Computed values

a film of F-43m CuBr(100) on P-4m2 Ga2AsP(001) [zincblende (100)], lattice match 4 was studied in r²SCAN+rVV10 with dielectric-dependent hybrid r²SCAN band edges (remark: not checked against measurements), where its band offset VBM(film) − VBM(substrate) equals -0.14 eV and its band offset CBM(film) − CBM(substrate) equals 0.69 eV.
Within DFT-HSE06, interfacial B occupying Ga or In lattice sites in the In0.25Ga0.75N/GaN(0001) heterostructure (sheet concentration of 2.85×10¹⁴ atoms/cm²) is found to have a ΔE_seg (GaN bulk → interface) of -0.65 eV, a ΔE_seg (In0.25Ga0.75N bulk → interface) of -0.08 eV, a site-energy difference ΔE (In0.25Ga0.75N interior − GaN interior) of -0.57 eV and a band offset shift (In0.25Ga0.75N − GaN) of -0.16 eV.